LaCu₇Zn₅ [Imm2] / r²SCAN / Zn–Zn nearest-neighbor distance: 2.40 angstrom / Cu–Cu nearest-neighbor distance: 2.46 angstrom / minimum Cu–Zn interatomic distance: 2.49 angstrom / minimum La–Cu interatomic distance: 3.12 angstrom
ScTlPo₂ [R3̄m] / r2SCAN+rVV10 / minimum Sc–Po interatomic distance: 3.03 angstrom / minimum Tl–Po interatomic distance: 3.45 angstrom
TiVAs₂ [P3̄m1] / r²SCAN / minimum V–As interatomic distance: 2.58 angstrom / minimum Ti–As interatomic distance: 2.59 angstrom
K2Sc2PaS6 [C2/m] / r2SCAN+rVV10 / minimum Sc–S interatomic distance: 2.61 angstrom / minimum Pa–S interatomic distance: 2.72 angstrom / minimum K–S interatomic distance: 3.13 angstrom
Ti3Rh6Al [P21/m] / r²SCAN / minimum Rh–Al interatomic distance: 2.48 angstrom / minimum Ti–Rh interatomic distance: 2.48 angstrom
Ba₂Au₅Al₅ [Amm2] / r²SCAN / minimum Au–Al interatomic distance: 2.55 angstrom / minimum Ba–Au interatomic distance: 3.39 angstrom
BaLuIO₆ [P312] / r²SCAN / minimum I–O interatomic distance: 1.89 angstrom / minimum Lu–O interatomic distance: 2.21 angstrom / minimum Ba–O interatomic distance: 2.72 angstrom
PdPtGe₄ [Pnc2] / r²SCAN / minimum Pd–Ge interatomic distance: 2.50 angstrom / minimum Pt–Ge interatomic distance: 2.50 angstrom